Simulation summary

r2SCAN+rVV10//rev-vdW-DF2 run on chlorine transfer from adsorbed Al(CH3CH(CH2)CH3)Cl to the Al/Sc-terminated Al3Sc(111) surface leaving adsorbed Al(CH3CH(CH2)CH3) (remark: this method puts whole depositions too far uphill) finished: reaction energy with each species adsorbed separately = 0.01 eV
r2SCAN+rVV10 run on self-standing TiO2(210) film of 6 cationic layers derived from the bulk brookite structure, Miller indices referred to a 9.2 × 5.4 × 5.1 Å cell, clean surface (remark: not checked against measurements) finished: average surface M–O_2c bond length = 1.83 Å, average net atomic charge (Bader) of surface oxygen with 2 cation neighbors = -1.03 e, average surface M–O_3c bond length = 1.95 Å, average net atomic charge (Bader) of surface oxygen with 3 cation neighbors = -1.19 e
r²SCAN run on ZnO (P63mc) at a doping level of 1.2×10²¹ cm⁻³ (2.78% substitution of Zn by Si), periodically repeated neutral dopants, lattice constants fixed at the undoped r2SCAN values, no SOC (remark: not checked against measurements) finished: EF − E_CBM = 1.660 eV
r2SCAN+rVV10 run on P42/nmc-phase Hf0.5Zr0.5O2 with 3.12% O-site vacancies left uncompensated, εxx = εyy = +2% referred to the polar phase's (111) plane, this phase's own lowest-energy orientation, one SQS realization, Hf16Zr16O62 (remark: the tetragonal cell is distorted, and is tetragonal only on average) finished: cell volume per cation = 33.74 Å³, half the trace of the in-plane stress tensor (tensile positive) = 2.3 GPa